DFT results

Within DFT (r2SCAN), PtCuAl3 [P3m1] is found to have a formation enthalpy of -0.67 eV/atom.
Ag4RhSc5 [P4/mmm, #123] was studied in optB88-vdW (remark: doubtful: it includes the strain energy of another functional's geometry), where its formation enthalpy equals -0.45 eV/atom.
A two-dimensional structure of MoW2Ta2S10 [Cm, #8] (layer count 1) was studied in N12 (remark: doubtful: it includes the strain energy of another functional's geometry), where its formation enthalpy equals -0.93 eV/atom.
Mo2TiS6 [Cm, #8] was studied in MS-PBEl (remark: doubtful: it includes the strain energy of another functional's geometry), where its formation enthalpy equals -0.84 eV/atom.